Computed values

Au3GeSr2 (R-3m, no. 166) ((0001) plane strained biaxially by -0.75%) was studied in r2SCAN meta-GGA, where its calculated band gap equals 0.0 eV. Br2PtTe (P2_1/m, no. 11) (fixed PtTeCl2 cell) was studied in HSE06 hybrid DFT, where its calculated band gap equals 1.5 eV.